A C–Sn defect pair (C_i–Sn_Si) in diamond cubic Si in Fd-3m, cubic (charge +1, spin 1/2, about Cs symmetry, nucleus: Si with 1 C at 1.78 Å and 3 Si at 2.31 to 2.65 Å, 1.78 Å from the atom with the most spin) was studied in PBEsol on HSE06 geometries (remark: sensitive to the k-mesh), where its integrated spin magnetization in the atom's Voronoi volume equals 0.007 electrons.